## cubic Be₃SiB₂ in Pn3̄m, no spin
r²SCAN results
incompressibility: 165 GPa